Calculated properties

At the rev-vdW-DF2 on r2SCAN+rVV10 geometries level, the reaction Si-O + HF → Si-F + H-O of one molecule with one Si-O bond in organosilicate glass (SiCOH) with two methyl groups to three Si (modelled as Si27C18O45H54) (at one 1.61 Å bond picked as typical, with the attacked Si bonded to 4 O, and the leaving O to 2 Si at an angle of 145° to the bond) (remark: not checked against measurements; the glass is a bond-switching model) shows a ΔE(free molecule + empty glass → pre-reaction complex) of -0.43 eV. At the r2SCAN on r2SCAN+rVV10 geometries level, the reaction Si-H + HBr → Si-Br + H2 of one molecule with one Si-H bond in SiN:H (amorphous, H content 20 at.%, model Si44N62H26) (single representative site, d(Si–H) = 1.48 Å, attacked Si coordination: 1 H + 3 N, leaving H coordination: 1 Si) (remark: not checked against measurements; the glass is a bond-switching model) shows a ΔE(free molecule + empty glass → pre-reaction complex) of 0.76 eV. At the r2SCAN on r2SCAN+rVV10 geometries level, the reaction Si-O + H2S → Si-SH + H-O of one molecule with one Si-O bond in SiO2 glass (at a typical Si–O–Si linkage of 158°, breaking bond 1.61 Å, target Si bonded to 4 O, leaving O to 2 Si) (remark: not checked against measurements; a learned potential made the glass) shows a ΔE(free molecule + empty glass → pre-reaction complex) of -0.07 eV. According to r2SCAN on r2SCAN+rVV10 geometries, the reaction Ta-O + H2O → Ta-OH + H-O of one molecule with one Ta-O bond in Ta2O5 glass (one bond chosen as representative, 2.07 Å long, coordination 6 O at the attacked Ta and 3 Ta at the leaving O, angles to the bond at that O 106° and 106°) (remark: not checked against measurements; a learned potential made the glass; other bonds change too; the search is unsure in glasses with a metal) has a ΔE(free molecule + empty glass → pre-reaction complex) of 0.36 eV. According to r2SCAN+rVV10, the reaction Nb-O + H2O → Nb-OH + H-O of one molecule with one Nb-O bond in Nb2O5 glass (at a typical Nb–O–Nb linkage of 110°, breaking bond 2.05 Å, target Nb bonded to 7 O, leaving O to 2 Nb) (remark: not checked against measurements; a learned potential made the glass; other bonds change too; the search is unsure in glasses with a metal) has a ΔE(free molecule + empty glass → pre-reaction complex) of -0.93 eV. According to rev-vdW-DF2 on r2SCAN+rVV10 geometries, the reaction Si-Si + H2O → Si-OH + H-Si of one molecule with one Si-Si bond in silicon (amorphous, hydrogenated, 10 at.% H, cell formula H12Si108) (cleaving one typical 2.34 Å bond, attacked Si 4-fold and leaving Si 4-fold coordinated by Si, angles to the bond at the leaving atom 106°, 106° and 109°) (remark: not checked against measurements; a learned potential made the glass; some cells of the glass have a lower form) has a ΔE(free molecule + empty glass → pre-reaction complex) of 1.04 eV. According to rev-vdW-DF2 on r2SCAN+rVV10 geometries, the reaction Si-CH3 + HF → Si-F + CH4 of one molecule with one Si-CH3 bond in organosilicate glass (SiCOH) with one methyl group to each Si (modelled as Si22C22O33H66) (at one 1.86 Å bond picked for a low transition state, with the attacked Si bonded to 2 O and 2 C, and the leaving C to 3 H and 1 Si at angles of 110°, 111° and 112° to the bond) (remark: not checked against measurements; the glass is a bond-switching model) has a ΔE(free molecule + empty glass → pre-reaction complex) of -0.48 eV. According to PBE0-D3(BJ) on r2SCAN+rVV10 geometries, the reaction Si-O + H2O → Si-OH + H-O of one molecule with one Si-O bond in amorphous CaMgSi2O6 (at one 1.68 Å bond picked as typical, with the attacked Si bonded to 4 O, and the leaving O to 2 Si and 1 Ca at angles of 89° and 124° to the bond) (remark: not checked against measurements; a learned potential made the glass; other bonds change too; the search is unsure in glasses with a metal; includes a lasting rearrangement of the glass) has a ΔE(free molecule + empty glass → pre-reaction complex) of 0.54 eV. At the r2SCAN+rVV10 level, the reaction Si-O + H2O → Si-OH + H-O of one molecule with one Si-O bond in Si2N2O glass (attack on Si bonded to 1 O and 3 N, cleaving one typical 1.64 Å bond to O that bridges 2 Si at 114°) (remark: not checked against measurements; a learned potential made the glass; other bonds change too) shows a ΔE(free molecule + empty glass → pre-reaction complex) of -0.14 eV. According to PBE0-D3(BJ) on r2SCAN+rVV10 geometries, the reaction Si-O + H2O → Si-OH + H-O of one molecule with one Si-O bond in amorphous SiOC (9 at.% C, no H, modeled as Si42C10O64) (attack on Si bonded to 3 O and 1 C, cleaving one typical 1.63 Å bond to O that bridges 2 Si at 139°) (remark: not checked against measurements; the glass is a bond-switching model; other bonds change too) has a ΔE(free molecule + empty glass → pre-reaction complex) of 0.54 eV. According to PBE0-D3(BJ) on r2SCAN+rVV10 geometries, the reaction Si-C + HCl → Si-Cl + H-C of one molecule with one Si-C bond in Si32C16O48H32 model of organosilicate glass (SiCOH) in which one bridge in four is CH2 (for one representative 1.86 Å Si–C bond, attacked Si coordinated by 2 O and 2 C, leaving C by 2 H and 2 Si, at 107°, 110° and 115° to the breaking bond) (remark: not checked against measurements; the glass is a bond-switching model) has a ΔE(free molecule + empty glass → pre-reaction complex) of 0.06 eV. According to rev-vdW-DF2 on r2SCAN+rVV10 geometries, the reaction Si-CH3 + HCl → Si-Cl + CH4 of one molecule with one Si-CH3 bond in hydrogenated amorphous SiCN with 39 atomic percent hydrogen (simulated as Si36N22C28H54) (at one 1.87 Å bond picked for a low transition state and for a low product, with the attacked Si bonded to 2 N and 2 C, and the leaving C to 3 H and 1 Si at angles of 110°, 111° and 113° to the bond) (remark: not checked against measurements; the glass is a bond-switching model) has a ΔE(free molecule + empty glass → pre-reaction complex) of 0.08 eV. At the r2SCAN on r2SCAN+rVV10 geometries level, the reaction Si-N + H2O → Si-OH + H-N of one molecule with one Si-N bond in amorphous Hf2Si2O5N2 (at one 1.7 Å bond picked as typical, with the attacked Si bonded to 2 O and 2 N, and the leaving N to 3 Si at angles of 122° and 123° to the bond) (remark: not checked against measurements; a learned potential made the glass; other bonds change too; the search is unsure in glasses with a metal) shows a ΔE(free molecule + empty glass → pre-reaction complex) of -1.28 eV. At the PBE0-D3(BJ) on r2SCAN+rVV10 geometries level, the reaction Si-N + H2S → Si-SH + H-N of one molecule with one Si-N bond in Si3N4 glass (single reaction site picked for a low TS: breaking bond 1.82 Å, first shell of attacked Si 4 N, first shell of leaving N 3 Si, angles to the bond at leaving atom 90° and 134°) (remark: not checked against measurements; a learned potential made the glass; other bonds change too; the molecule is no longer intact at the start) shows a ΔE(free molecule + empty glass → pre-reaction complex) of 2.40 eV. At the r2SCAN+rVV10 level, the reaction Si-C + H2 → Si-H + H-C of one molecule with one Si-C bond in amorphous SiBCN network in which 8% of the atoms are hydrogen (simulation cell Si28B24N54C8H10) (for one representative 1.9 Å Si–C bond, attacked Si coordinated by 3 N and 1 C, leaving C by 2 B and 2 Si, at 99°, 107° and 119° to the breaking bond) (remark: not checked against measurements; the glass is a bond-switching model; this glass's gap and easiest reactions may be those of defects) shows a ΔE(free molecule + empty glass → pre-reaction complex) of -0.19 eV. At the r2SCAN+rVV10 level, the reaction Ga-O + H2O → Ga-OH + H-O of one molecule with one Ga-O bond in Ga2O3 glass (one bond chosen as representative, 1.82 Å long, coordination 4 O at the attacked Ga and 3 Ga at the leaving O, angles to the bond at that O 119° and 133°) (remark: not checked against measurements; a learned potential made the glass; other bonds change too; the search is unsure in glasses with a metal) shows a ΔE(free molecule + empty glass → pre-reaction complex) of -0.87 eV. According to r2SCAN+rVV10, the reaction P=O + H2O → P(OH)-OH of one molecule with one P=O bond in amorphous phosphosilicate with a 1:8 phosphorus-to-silicon atom ratio (represented by Si32P4O74) (at one 1.46 Å bond picked as typical, with the attacked P bonded to 4 O, and the double bond's O to 1 P) (remark: not checked against measurements; the glass is a bond-switching model) has a ΔE(free molecule + empty glass → pre-reaction complex) of -0.61 eV. At the r2SCAN+rVV10 level, the reaction Si-Si + HF → Si-F + H-Si of one molecule with one Si-Si bond in amorphous SiOₓ with x = 1.5 (modelled as Si44O66) (at one 2.34 Å bond picked as typical, with the attacked Si bonded to 2 O and 2 Si, and the leaving Si to 4 Si at angles of 96°, 97° and 104° to the bond) (remark: not checked against measurements; the glass is a bond-switching model) shows a ΔE(free molecule + empty glass → pre-reaction complex) of -0.13 eV. According to PBE0-D3(BJ) on r2SCAN+rVV10 geometries, the reaction Si-F + H2 → Si-H + HF of one molecule with one Si-F bond in F-doped silicon oxide (SiOF) with 7 at.% F (amorphous Si36F8O68 model) (single site chosen for low product energy, bond length: 1.58 Å, attacked Si coordination: 1 F + 3 O, leaving F coordination: 1 Si) (remark: not checked against measurements; the glass is a bond-switching model) has a ΔE(free molecule + empty glass → pre-reaction complex) of 0.05 eV. According to r2SCAN+rVV10, the reaction Si-O + H2O → Si-OH + H-O of one molecule with one Si-O bond in amorphous SiOCN network in which 11% of the atoms are hydrogen (simulation cell Si40O40N18C10H14) (attack on Si bonded to 3 O and 1 N, cleaving one typical 1.62 Å bond to O that bridges 2 Si at 120°) (remark: not checked against measurements; the glass is a bond-switching model) has a ΔE(free molecule + empty glass → pre-reaction complex) of -0.65 eV. According to r2SCAN on r2SCAN+rVV10 geometries, the reaction Hf-O + H2O → Hf-OH + H-O of one molecule with one Hf-O bond in HfAl2O5 glass (a single bond of length 2.07 Å selected for low TS energy, target Hf bound to 7 O, departing O bound to 2 Al plus 1 Hf at 103° and 104° from the bond) (remark: not checked against measurements; a learned potential made the glass; other bonds change too; the search is unsure in glasses with a metal; includes a lasting rearrangement of the glass) has a ΔE(free molecule + empty glass → pre-reaction complex) of -0.17 eV. According to PBE0-D3(BJ) on r2SCAN+rVV10 geometries, the reaction Ti-O + H2O → Ti-OH + H-O of one molecule with one Ti-O bond in TiO2 glass (single reaction site picked for a low TS: breaking bond 1.92 Å, first shell of attacked Ti 5 O, first shell of leaving O 3 Ti, angles to the bond at leaving atom 105° and 114°) (remark: not checked against measurements; a learned potential made the glass; other bonds change too; the search is unsure in glasses with a metal) has a ΔE(free molecule + empty glass → pre-reaction complex) of -0.84 eV. According to r2SCAN on r2SCAN+rVV10 geometries, the reaction P-O + H2 → P-H + H-O of one molecule with one P-O bond in borophosphosilicate glass with three B and two P to 14 Si (modelled as Si28B6P4O75) (at one 1.57 Å bond picked for a low product, with the attacked P bonded to 4 O, and the leaving O to 1 P and 1 Si at an angle of 163° to the bond) (remark: not checked against measurements; the glass is a bond-switching model) has a ΔE(free molecule + empty glass → pre-reaction complex) of -0.01 eV. According to r2SCAN on r2SCAN+rVV10 geometries, the reaction Zr-O + H2O → Zr-OH + H-O of one molecule with one Zr-O bond in ZrO2 glass (scission of one 1.96 Å bond chosen for its low-energy product, with 6 O around the attacked zirconium and 2 Zr subtending 146° at the leaving oxygen) (remark: not checked against measurements; a learned potential made the glass; other bonds change too; the search is unsure in glasses with a metal) has a ΔE(free molecule + empty glass → pre-reaction complex) of -0.53 eV. According to r2SCAN+rVV10, the reaction Si-CH3 + H2 → Si-H + CH4 of one molecule with one Si-CH3 bond in organosilicate glass (SiCOH) with CH3/Si = 1/3 (Si30C10O55H30 model) (single site chosen for a low-energy transition state: bond length 1.83 Å, Si under attack with 3 O and 1 C neighbors, departing C with 3 H and 1 Si neighbors and angles to the bond of 107°, 112° and 113°) (remark: not checked against measurements; the glass is a bond-switching model) has a ΔE(free molecule + empty glass → pre-reaction complex) of -0.08 eV. At the r2SCAN on r2SCAN+rVV10 geometries level, the reaction Si-OH + H2 → Si-H + H2O of one molecule with one Si-OH bond in OH-containing amorphous SiO2 (OH/Si molar ratio 1/6, cell composition Si36O75H6) (local environment of one typical 1.61 Å bond: 4 O around the attacked Si, 1 H and 1 Si on the leaving O, whose remaining bond makes 127° with that bond) (remark: not checked against measurements; the glass is a bond-switching model) shows a ΔE(free molecule + empty glass → pre-reaction complex) of -0.03 eV. According to r2SCAN on r2SCAN+rVV10 geometries, the reaction S-S + HF → S-F + H-S of one molecule with one S-S bond in GeS2 glass (at one 2.02 Å bond picked for a low product and as typical, with the attacked S bonded to 1 S and 1 Ge, and the leaving S to 1 S and 1 Ge at an angle of 105° to the bond) (remark: not checked against measurements; a learned potential made the glass) has a ΔE(free molecule + empty glass → pre-reaction complex) of -0.24 eV. According to r2SCAN+rVV10, the reaction Si-O + H2O → Si-OH + H-O of one molecule with one Si-O bond in amorphous Si4O5N2 (at one 1.65 Å bond picked for a low transition state, with the attacked Si bonded to 2 O and 2 N, and the leaving O to 2 Si at an angle of 91° to the bond) (remark: not checked against measurements; a learned potential made the glass) has a ΔE(free molecule + empty glass → pre-reaction complex) of -0.32 eV. According to PBE0-D3(BJ) on r2SCAN+rVV10 geometries, the reaction Si-C + H2O → Si-OH + H-C of one molecule with one Si-C bond in hydrogenated amorphous silicon carbonitride (SiCN:H) with 21% H (modelled as Si46N32C26H28) (at one 1.92 Å bond picked for a low transition state, with the attacked Si bonded to 2 N and 2 C, and the leaving C to 1 H and 3 Si at angles of 84°, 111° and 113° to the bond) (remark: not checked against measurements; the glass is a bond-switching model; this glass's gap and easiest reactions may be those of defects; counted from a lower form of the glass) has a ΔE(free molecule + empty glass → pre-reaction complex) of -0.09 eV. At the rev-vdW-DF2 on r2SCAN+rVV10 geometries level, the reaction Hf-O + NH3 → Hf-NH2 + H-O of one molecule with one Hf-O bond in amorphous HfSiO4 (at one 2.07 Å bond picked as typical, with the attacked Hf bonded to 6 O, and the leaving O to 1 Si and 2 Hf at angles of 100° and 141° to the bond) (remark: not checked against measurements; a learned potential made the glass; the search is unsure in glasses with a metal) shows a ΔE(free molecule + empty glass → pre-reaction complex) of -0.24 eV. According to r2SCAN on r2SCAN+rVV10 geometries, the reaction Y-O + H2O → Y-OH + H-O of one molecule with one Y-O bond in Y2Si2O7 glass (reaction at one typical 2.37 Å bond, where the attacked Y has 7 O ligands and the departing O binds 1 Si and 2 Y at 87° and 129° to that bond) (remark: not checked against measurements; a learned potential made the glass; other bonds change too; the search is unsure in glasses with a metal) has a ΔE(free molecule + empty glass → pre-reaction complex) of 1.03 eV. At the r2SCAN+rVV10 level, the reaction Al-N + NH3 → Al-NH2 + H-N of one molecule with one Al-N bond in AlN glass (attack at the Al of one AlN4 unit, on a typical 1.84 Å bond whose leaving N is shared by 4 Al at 85°, 126° and 129° to it) (remark: not checked against measurements; a learned potential made the glass; other bonds change too; the search is unsure in glasses with a metal; includes a lasting rearrangement of the glass) shows a ΔE(free molecule + empty glass → pre-reaction complex) of 2.24 eV.